Experiment gives unstrained GeO2 (amorphous) a Young's modulus of 43.1 GPa. Experiment gives unstrained GeO2 (amorphous, vitreous) a shear modulus of 18.9 GPa (77 K) and a Poisson's ratio of 0.197 (298 K). When GeO$_2$ (germanium dioxide) (Pa-3) (in the unit cell of RuO$_2$) is calculated with PET-OMat-S (machine-learned potential), the shear modulus (VRH average) is 107.5 GPa, the Young's modulus E in the Hill approximation is 263.9 GPa, the elastic stiffness c11 is 299.6 GPa, the elastic stiffness c12 is 91.88 GPa, the elastic stiffness c44 is 110.0 GPa and the Poisson's ratio (Voigt–Reuss–Hill average) is 0.227.